1. initially adsorbate-free CoSi2(111) with an outermost Si-Co-Si trilayer, bearing 8.2 adsorbed Br atoms per nm², periodic surface cell, 1.10 nm² in area: r2SCAN+rVV10 (remark: from a provisional projection) arithmetic mean of the Br-Si ICOHP over added Br atoms bonded to 1 Si -6.50 eV, ICOBI_avg (Br–Si) for added Br with 1 Br–Si bonds 0.91